crystal of Ga<sub>2</sub>O<sub>3</sub> with magnesium doping of 10^15 per cm³, thermally annealed at 950 °C following 950 °C growth at anion share 1 under hydrogen at 10^0 bar by our DFT code (r²SCAN) (remark: hydrogen from H2 or its compound with the anion, whichever gives it the lower chemical potential) -> acceptor level 0.385 eV
lithium-doped ZnTe containing 30 mol% MgTe, with a dopant concentration of 10^18.3 cm⁻³, after growth in 10^0 bar of hydrogen at 1000 °C and anion share 0.75 followed by annealing at 450 °C by VASP (PBEsol with hybrid band edges) -> acceptor level 0.0935 eV, supersaturation -0.584 eV
10^15 cm⁻³ Zn-doped CuGaSe<sub>2</sub> from growth at 850 °C, Cu share 1 and anion share 1 by VASP (PBEsol with hybrid band edges) -> acceptor level 0.0408 eV, log10 of the compensating charge per cm³ 20.37, supersaturation -1.55 eV
Zn-doped Cu<sub>2</sub>O (10^18.5 cm⁻³) grown at 900 °C with an anion share of 1 by VASP (PBEsol with hybrid band edges) -> acceptor level 0.145 eV, log10 of the compensating charge per cm³ 19.35
10^15 cm⁻³ Mg-doped CuScO<sub>2</sub> from growth at 1100 °C, Cu share 1 and anion share 0 by VASP (PBEsol with hybrid band edges) -> acceptor level 0.256 eV
sodium-doped CuGaO<sub>2</sub> with a dopant concentration of 10^20.7 cm⁻³, annealed at 400 °C after growth at 1100 °C, an anion share of 1, a copper share of 0.5 and a hydrogen partial pressure of 10^−2 bar by our DFT code (r²SCAN) (remark: hydrogen from H2 or its compound with the anion, whichever gives it the lower chemical potential) -> acceptor level 0.452 eV
crystal of SnO<sub>2</sub> with gallium doping of 10^16 per cm³, thermally annealed at 1000 °C following 1300 °C growth at anion share 1 under hydrogen at 10^0 bar by VASP (PBEsol with hybrid band edges) (remark: hydrogen from H2 or its compound with the anion, whichever gives it the lower chemical potential) -> acceptor level 0.708 eV
4H-SiC:Al ([Al] = 10^19.95 cm⁻³, growth temperature 1900 °C, anion share 1) by HSE06 defect energies with charge correction -> acceptor level 0.213 eV